formula; symmetry; system; theory; remark; result
SrCaInN; #63; calcium-site lead, 1 out of 8; DFT-PBEsol; -; DOS within ~0.4 eV of EF 0.331 states/eV per atom
BaSi2; P6/mmm; Eu substituting for Ba, 1 in 12; hybrid DFT (HSE06); -; "DOS within ~0.4 eV of EF 0.436 states/eV per atom; spin polarization near the Fermi level 0.02 %; total spin magnetic moment of the cell 7.053 μB; maximum atom-resolved spin moment 6.983 μB"
Pt3TeS3Se2; P3m1; -; r²SCAN+rVV10; -; DOS within ~0.4 eV of EF 0.186 states/eV per atom
RuZnSn4; #140; ruthenium-site manganese, 1 out of 4; BEEF-vdW; doubtful: the k-mesh, or the interpolation on it, may be too coarse; DOS within ~0.4 eV of EF 0.231 states/eV per atom
Ba2SrPd9; #12; neutral palladium self-interstitial, 36 atoms per supercell; vdW-DF3-opt1; doubtful: the average over energy may be far from the value at the Fermi level itself, and can even change the other way; DOS within ~0.4 eV of EF 0.704 states/eV per atom
LaCo2; #191; -; HISS; -; "DOS within ~0.4 eV of EF 0.444 states/eV per atom; spin polarization near the Fermi level -23.17 %; maximum atom-resolved spin moment 1.890 μB"
MnPd5; Amm2; neutral Pd vacancy (site 3 of 3), 36-atom cell; SCAN+rVV10; -; "DOS within ~0.4 eV of EF 1.110 states/eV per atom; total spin magnetic moment of the cell 0.000 μB; maximum atom-resolved spin moment 4.160 μB"
Nb4N3; #69; -; TM; -; DOS within ~0.4 eV of EF 0.399 states/eV per atom
AuAg7; #225; silver-site platinum (next to 12 Ag), 1 out of 28; mBEEF; -; DOS within ~0.4 eV of EF 0.252 states/eV per atom
TiTa2VSi8; #5; neutral silicon vacancy (next to 2 Si, 2 Ti and 2 V), 36 atoms per supercell; DFT (r2SCAN); -; DOS within ~0.4 eV of EF 0.380 states/eV per atom
Pd6Ga8Al; #148; neutral gallium vacancy (6-fold site), 30 atoms per supercell; r²SCAN+SOC; -; DOS within ~0.4 eV of EF 0.257 states/eV per atom
Mg2La3Pt2AuIn; #38; neutral lanthanum self-interstitial, 36 atoms per supercell; WC; -; DOS within ~0.4 eV of EF 0.659 states/eV per atom
Ba4Mg2RhCu; #187; neutral rhodium on the magnesium site (next to 3 Cu), 32 atoms per supercell; r²SCAN+D3(BJ)+SOC; -; DOS within ~0.4 eV of EF 0.757 states/eV per atom
Pt3CuAl2; P4/mmm; neutral Cu vacancy, 24-atom cell; MS-PBEl; -; DOS within ~0.4 eV of EF 0.309 states/eV per atom
TiNbMoGa; #99; gallium-site lead, 1 out of 8; optB86b-vdW; -; DOS within ~0.4 eV of EF 0.557 states/eV per atom
HfNb3Mo2N6; #156; -; DFT-PBEsol; -; "DOS within ~0.4 eV of EF 0.381 states/eV per atom; Hill-averaged shear modulus GH 166.0 GPa; E_Hill 427.5 GPa; c11 590.3 GPa; c12 211.6 GPa; c13 203.7 GPa"